At the r2SCAN+rVV10 level, SiH2(NEt2)2 adsorbed on bare Pd(111) (coverage 0.61 per nm², intact) (remark: at best metastable, as a reacted form is lower in r2SCAN+rVV10) shows a surface preparation energy (distortion to the adsorption geometry) of 0.01 eV, a deformation energy of the adsorbate of 0.21 eV, an adsorbate-slab interaction energy, excluding deformation energies of -1.94 eV and a dispersion component of the adsorption energy from the nonlocal correlation functional of -0.94 eV.

At the r2SCAN+rVV10 level, Ru(EtCp)2 adsorbed on bare MgO(100) (molecularly adsorbed at 0.71 per nm²) shows a surface preparation energy (distortion to the adsorption geometry) of 0.00 eV, a deformation energy of the adsorbate of 0.08 eV, an adsorbate-slab interaction energy, excluding deformation energies of -0.90 eV and a dispersion component of the adsorption energy from the nonlocal correlation functional of -0.57 eV.

According to r2SCAN+rVV10, InMe3 adsorbed on β-Si3N4(0001) with 6.0 Cl and 6.0 NH per nm² (coverage 0.67 per nm², intact) (remark: at best metastable, as a reacted form is lower in r2SCAN+rVV10) has a surface preparation energy (distortion to the adsorption geometry) of 0.00 eV, a deformation energy of the adsorbate of 0.01 eV, an adsorbate-slab interaction energy, excluding deformation energies of -0.46 eV and a dispersion component of the adsorption energy from the nonlocal correlation functional of -0.28 eV.

According to r2SCAN+rVV10, N$_2$(ads) on bare monoclinic-phase HfO$_2$(001) (molecularly adsorbed at 0.95 per nm²) (remark: the surface is metastable, as it has a lower form) has a surface preparation energy (distortion to the adsorption geometry) of 0.04 eV, a deformation energy of the adsorbate of 0.00 eV, an adsorbate-slab interaction energy, excluding deformation energies of -0.47 eV, a dispersion component of the adsorption energy from the nonlocal correlation functional of -0.14 eV, a ZPE change on adsorption of 0.04 eV and a highest adsorbate harmonic frequency of 2421 cm⁻¹.

According to r2SCAN+rVV10, OH on GaN(10-10) with full NH$_2$ coverage of the top Ga atoms and full H coverage of the top N atoms (one per atom) (molecularly adsorbed at 1.01 per nm²) (remark: at best metastable, as a reacted form is lower in r2SCAN+rVV10) has a surface preparation energy (distortion to the adsorption geometry) of 1.68 eV, a deformation energy of the adsorbate of 0.01 eV, an adsorbate-slab interaction energy, excluding deformation energies of -2.61 eV, a dispersion component of the adsorption energy from the nonlocal correlation functional of -0.11 eV, a ZPE change on adsorption of 0.10 eV and a highest adsorbate harmonic frequency of 3829 cm⁻¹.

According to r2SCAN+rVV10, RuO$_4$ on clean In$_{0.5}$Ga$_{0.5}$As(110) (molecularly adsorbed at 0.69 per nm²) (remark: the alloy is an ordered stand-in; a bond of the surface opens) has a surface preparation energy (distortion to the adsorption geometry) of 4.23 eV, a deformation energy of the adsorbate of 4.96 eV, an adsorbate-slab interaction energy, excluding deformation energies of -12.16 eV, a dispersion component of the adsorption energy from the nonlocal correlation functional of -0.38 eV, a ZPE change on adsorption of 0.01 eV and a highest adsorbate harmonic frequency of 1010 cm⁻¹.

At the r2SCAN+rVV10 level, N2 adsorbed on bare Ta(110) (coverage 0.81 per nm², intact) shows a surface preparation energy (distortion to the adsorption geometry) of 0.24 eV, a deformation energy of the adsorbate of 2.74 eV, an adsorbate-slab interaction energy, excluding deformation energies of -6.52 eV, a dispersion component of the adsorption energy from the nonlocal correlation functional of -0.20 eV, a ZPE change on adsorption of 0.05 eV and a highest adsorbate harmonic frequency of 1100 cm⁻¹.

At the r2SCAN+rVV10 level, W(NtBu)2(NMe2)2 adsorbed on W(110), with half a layer of O in threefold hollows (2×1) (molecularly adsorbed at 0.59 per nm²) shows a surface preparation energy (distortion to the adsorption geometry) of 0.61 eV, a deformation energy of the adsorbate of 1.87 eV, an adsorbate-slab interaction energy, excluding deformation energies of -4.65 eV and a dispersion component of the adsorption energy from the nonlocal correlation functional of -1.45 eV.

At the r2SCAN+rVV10 level, HNMe2 adsorbed on bare monoclinic WO3(001) (coverage 0.92 per nm², intact) shows a surface preparation energy (distortion to the adsorption geometry) of 0.27 eV, a deformation energy of the adsorbate of 0.07 eV, an adsorbate-slab interaction energy, excluding deformation energies of -2.00 eV and a dispersion component of the adsorption energy from the nonlocal correlation functional of -0.39 eV.

According to r2SCAN+rVV10, AsH$_3$ on clean GaAs(110) (molecularly adsorbed at 0.74 per nm²) has a surface preparation energy (distortion to the adsorption geometry) of 0.10 eV, a deformation energy of the adsorbate of 0.09 eV, an adsorbate-slab interaction energy, excluding deformation energies of -0.85 eV, a dispersion component of the adsorption energy from the nonlocal correlation functional of -0.18 eV, a ZPE change on adsorption of 0.06 eV and a highest adsorbate harmonic frequency of 2266 cm⁻¹.

According to r2SCAN+rVV10, ZrCp(NMe2)3 adsorbed on hydroxylated β-Ga2O3(010), with 5.8 terminal OH and 5.8 bridging OH per nm² (molecularly adsorbed at 0.73 per nm²) has a surface preparation energy (distortion to the adsorption geometry) of 0.15 eV, a deformation energy of the adsorbate of 0.13 eV, an adsorbate-slab interaction energy, excluding deformation energies of -1.54 eV and a dispersion component of the adsorption energy from the nonlocal correlation functional of -0.70 eV.

According to r2SCAN+rVV10, Ta(NtBu)(NEt2)3 adsorbed on bare AlN(10-10) (molecularly adsorbed at 0.59 per nm²) (remark: partly dissociated, with a bond stretched by over 18%) has a surface preparation energy (distortion to the adsorption geometry) of 0.95 eV, a deformation energy of the adsorbate of 3.85 eV, an adsorbate-slab interaction energy, excluding deformation energies of -9.37 eV and a dispersion component of the adsorption energy from the nonlocal correlation functional of -1.38 eV.

According to r2SCAN+rVV10, HNEtMe adsorbed on Si(111), with one H on each top Si atom (coverage 0.87 per nm², intact) has a surface preparation energy (distortion to the adsorption geometry) of 0.01 eV, a deformation energy of the adsorbate of 0.00 eV, an adsorbate-slab interaction energy, excluding deformation energies of -0.28 eV and a dispersion component of the adsorption energy from the nonlocal correlation functional of -0.20 eV.

At the r2SCAN+rVV10 level, Hf(NMe2)4 adsorbed on bare zinc-blende ZnS(110) (molecularly adsorbed at 0.82 per nm²) shows a surface preparation energy (distortion to the adsorption geometry) of 0.87 eV, a deformation energy of the adsorbate of 1.15 eV, an adsorbate-slab interaction energy, excluding deformation energies of -4.01 eV and a dispersion component of the adsorption energy from the nonlocal correlation functional of -0.84 eV.

According to r2SCAN+rVV10, CO on alpha-Al$_2$O$_3$(1-102) bearing 4.1 singly coordinated OH and 4.1 bridging OH per nm² (molecularly adsorbed at 0.82 per nm²) has a surface preparation energy (distortion to the adsorption geometry) of 0.17 eV, a deformation energy of the adsorbate of 0.00 eV, an adsorbate-slab interaction energy, excluding deformation energies of -1.00 eV, a dispersion component of the adsorption energy from the nonlocal correlation functional of -0.16 eV, a ZPE change on adsorption of 0.07 eV and a highest adsorbate harmonic frequency of 2227 cm⁻¹.

According to r2SCAN+rVV10, DMAS on bare ZrN(100) (molecularly adsorbed at 0.73 per nm²) has a surface preparation energy (distortion to the adsorption geometry) of 0.28 eV, a deformation energy of the adsorbate of 2.78 eV, an adsorbate-slab interaction energy, excluding deformation energies of -5.29 eV and a dispersion component of the adsorption energy from the nonlocal correlation functional of -0.50 eV.